Q: What does PBEsol give for NiAs-type nickel sulphide (uniaxially strained by +1% along [1-100])?
A: The lattice constant a is 3.426 Å, the lattice constant c is 5.070 Å, the density is 5.900 g/cm³, the mean distance to the nearest neighbour is 2.335 Å, the shortest distance from S to its first shell of neighbours is 2.335 Å and the longest distance from S to its first shell of neighbours is 2.355 Å.
In the lab, unstrained NiS (NiAs type, P63/mmc) shows a = 3.427, c = 5.311 Å and a density of 5.5 g/cm³.

Q: What does EAM (force field) give for tetragonal Co5Fe2 [No. 139] (remark: without LO-TO splitting)?
A: The highest zone-center phonon frequency is 302 cm-1.

Q: What does PBEsol give for an isolated sheet of stannic selenide (SnSe2)?
A: The electron affinity is 5.24 eV.

Q: What does r²SCAN give for hexagonal InNbLaC [No. 186]?
A: The volume is 20.0 Å³/atom.

Q: What does WC give for NiAs-type chromium(II) telluride (uniaxially strained by +1% along [11-20])?
A: The calculated band gap is 0.00 eV.
In the lab, unstrained CrTe (B8_1 (NiAs type), P63/mmc) shows a band gap of 0 eV (metallic, no gap).

Q: What does r²SCAN give for monoclinic ordered CdSe0.25Te0.75 [No. 8] (+1.2% equibiaxial strain in (100))?
A: The mean electron effective mass is 0.09 m_e.

Q: What does PBEsol give for KLaTi2O6 [P4/mmm] (remark: doubtful)?
A: The mean electron effective mass is 0.58 m_e.

Task: estimate the PBEsol result for monoclinic CPb2O6 [No. 5].
Answer: density 8.274 g/cm³, mean distance to the nearest neighbour 1.732 Å, lattice constant a 8.480 Å, lattice constant b 3.925 Å, lattice constant c 6.362 Å and β of the conventional cell 98.05 °